[ωB97M-V//ωB97X-D3(BJ)] gas-phase dissociation TaF5(PH3)⁺ (in loosely held pieces) → TaF5 + PH3⁺ (remark: not checked against measurements): dissociation energy at 0 K = 0.56 eV
[ωB97M-V//ωB97X-D3(BJ)] breakup of the free Zn(CF₃)⁺ cation into a neutral Zn atom and the fragment ion CF₃⁺ (remark: not checked against measurements): dissociation energy at 0 K = 1.45 eV